Calculated properties

a (001)-oriented ZnFe9 surface (P4/mmm, tetragonal) was studied in DFT (r2SCAN), where its surface energy γ equals 1.73 J/m^2.
Nb3S4 (Pnnm) was studied in r2SCAN+rVV10, where its modulus of rigidity equals 82 GPa and its E-modulus equals 201 GPa.
Within DFT (r2SCAN), Fe4Th3CeSi4 (P4mm, tetragonal) is found to have a heat of formation of -0.50 eV atom⁻¹.
Within DFT (r2SCAN), MnWTiZr3Ge3 (Immm, orthorhombic) is found to have an average energy of a set of vacancies of 2.50 eV.
Within DFT (r2SCAN), KMg3AlGe3O11HF (P1, triclinic) is found to have a volume per atom of 12.6 A^3/atom.
Within hybrid DFT (HSE06), Zr2Zn2Bi2Ba3Na2O7 (I4/mmm, tetragonal) is found to have a calculated E_g^dir of 0.65 eV.
Within DFT (r2SCAN), a (111)-oriented Ni3LuB2 surface (Cmmm, orthorhombic) (nonmagnetic calculation) is found to have a surface energy γ of 2.15 J/m^2.
Co5FeSc2B2 (P4/mbm, tetragonal) was studied in DFT (r2SCAN), where its largest atom-resolved magnetic moment equals 3.10 Bohr magnetons, its μ_0M equals 0.52 T, its absolute value of the spin polarization at E_F equals 28 % and its magnetic energy difference ΔE = E_other − E_FM (lowest-energy other order) equals 14 meV per magnetic atom.
The (111) surface of Ba2Pa2O7 (Fd-3m) was studied in DFT (r2SCAN) (remark: may be polar), where its surface energy γ equals 1.05 J/m^2.
Within DFT (r2SCAN), Cu3Co2Mo3 (P2/m, monoclinic) is found to have a heat of formation of 0.17 eV atom⁻¹.
Ti6RhGa (Pm-3) was studied in DFT (r2SCAN), where its largest atom-resolved magnetic moment equals 0.44 Bohr magnetons, its μ_0M equals 0.33 T, its absolute value of the spin polarization at E_F equals 22 % and its magnetic energy difference ΔE = E_other − E_FM (lowest-energy other order) equals 7 meV per magnetic atom.
Within DFT (r2SCAN), Ta4Ti6Sc3NaNS25 (P3, trigonal) is found to have a volume per atom of 23.2 A^3/atom.